First-principles data

Formula & Space group & System & Functional & Remark & Result & lab value \\
\hline
orthorhombic tridymite (SiO2) & C2221 & (110) surface, 4.4 Å film & BKS (force field) & - & E$_{surf}$ 1.39 J m⁻² & SiO2 (amorphous, fused silica): mean surface energy = 0.3 J/m² (approximate, solid-vapour) \\
Zn4Si3GeN8 & P1 & C substituting for N (site 6 of 8), 1 in 16 & DFT-r2SCAN & - & net spin magnetisation per cell 0.997 μ_B; maximum site-projected spin moment 0.322 μ_B & - \\
AlB2-type NbB2 & P6/mmm & (11-20) surface, 6.2 Å film & DFT-PBEsol & - & vacuum work function 4.86 eV & NbB2 (P6/mmm): work function = 4.07 eV (298 K) \\
3R-CuYO$_{2}$ & - & copper-site lead (PbCu), 1/7 substitution & PET-OMat-S (machine-learned potential) & - & substitution energy 0.85 eV & - \\
Cd$_{2}$SiO$_{4}$(0 1 0) surface & #55 & 4.9-Å-thick slab & PBEsol+D3 & - & E$_{vac}$ − E$_{CBM}$ 4.40 eV & - \\
CrB-type CaSi & Cmcm & Ge substituting for Si, 1 in 16 & DFT-PBEsol & - & average DOS within approximately ±0.4 eV of the Fermi level 0.425 states/eV per atom & - \\
ordered Al$_{0.5}$Ga$_{0.5}$P$_{0.25}$As$_{0.75}$ & #6 & neutral aluminum-on-arsenic antisite defect (AlAs) (site 1 of 3), 32 atoms per supercell & DFT-PBEsol & doubtful: the moment doesn't fit the electron count, so bands are partly filled on this k-mesh & net spin magnetisation per cell 0.888 μ_B; maximum site-projected spin moment 0.067 μ_B & - \\
Ga$_{6}$Te$_{2}$SeS$_{3}$ & - & freestanding sheet & MACE-MPA-0 (machine-learned potential) & - & ΔH$_{f}$ -0.55 eV per atom & - \\
ordered KAg$_{4}$Te$_{1.5}$Se$_{1.5}$ & #25 & - & DFT-r2SCAN & - & average DOS within approximately ±0.4 eV of the Fermi level 0.341 states/eV per atom & - \\
Ga$_{2}$CS & #160 & neutral gallium-site vacancy (VGa) (3-fold site), vs. pure elements, 28 atoms/cell & PET-OMat-S (machine-learned potential) & - & formation energy E$_{f}$ 4.71 eV & - \\
ordered Si$_{2.25}$Ge$_{0.75}$N$_{4}$ & #1 & neutral germanium-on-silicon antisite defect (GeSi) (site 9 of 9), vs. pure elements, 28 atoms/cell & DFT-r2SCAN & doubtful: it includes the strain energy of another functional's geometry & formation energy E$_{f}$ 2.52 eV & - \\
ZnCd$_{2}$S$_{2}$Se(1 0 0) surface & #119 & 6.1-Å-thick slab & HSE06@PBE & - & calculated minimum direct band gap 2.413 eV & - \\
ordered K$_{0.5}$Na$_{0.5}$LaSn$_{2}$O$_{6}$ & #25 & - & DFT-PBE & - & average electron effective mass 0.20 m0 & - \\
RbBH$_{4}$ & - & (001)-cut slab, about 10 Å thick, orientation given in the ordered crystal's axes, with chlorine in place of the outermost hydrogen & DFT-HSE06 & - & E$_{vac}$ − E$_{CBM}$ 2.22 eV & - \\
ordered W$_{0.5}$Mo$_{0.5}$Te$_{0.5}$Se$_{1.5}$ & #8 & neutral molybdenum-site vacancy (VMo) (next to 4 Se and 2 Te), 24 atoms per supercell & rVV10 & - & average outward movement of the atoms coordinating the defect site -0.052 Å; largest atomic shift in the host crystal 0.182 Å & - \\
MoO$_{3}$-II & - & - & vdW-DF2 & doubtful & average electron effective mass 1.01 m0 & - \\
AgSbS$_{3}$ & #12 & - & PET-MAD-S 1.6 (machine-learned potential) & - & ΔH$_{f}$ -0.09 eV per atom & - \\
β-AlH$_{3}$ & - & neutral hydrogen-site vacancy (VH), 64 atoms per supercell & DFT-PBE & - & average outward movement of the atoms coordinating the defect site -0.043 Å; largest atomic shift in the host crystal 0.095 Å & - \\
PbSiC$_{2}$ & #156 & neutral silicon-site vacancy (VSi) (site 2 of 3), vs. pure elements, 36 atoms/cell & SevenNet-l3i5 (machine-learned potential) & - & formation energy E$_{f}$ 6.28 eV & - \\
GaAl3AsSb3 & R3m & neutral As vacancy, 32-atom cell, from the pure elements & DFT-r2SCAN & - & formation energy E$_{f}$ 3.94 eV & - \\
wurtzite AlP(10$\bar{1}$0) surface & #186 & 13.4-Å-thick slab & HSE06@PBE & - & calculated VBM–CBM gap 2.49 eV & bulk AlP (zincblende, F-43m): band gap = 2.41 eV (298 K, indirect) \\
β-Y$_{2}$Si$_{2}$O$_{7}$ & #12 & - & PBE0@PBE & - & calculated VBM–CBM gap 7.36 eV & - \\
PbGeSe$_{2}$ & #11 & - & optB88-vdW & - & calculated VBM–CBM gap 0.41 eV & - \\
corundum-type In2O3 & R-3c & Ce substituting for In, 25% Ce & DFT-PBEsol & - & a-axis length 5.654 Å; cell length c 14.78 Å; ⟨d⟩ from the doped site to its 6 NNs 2.356 Å; lattice volume change on a per-atom basis 7.292 % & - \\